Calculated properties

Calculations on H transfer from adsorbed CH3CHC to the Mo/Si-terminated tetragonal MoSi2(110) surface to give CH2CHC* and H* with RPBE//rev-vdW-DF2 (remark: not checked against measurements) yield a reaction energy (each species adsorbed separately) of 0.37 eV.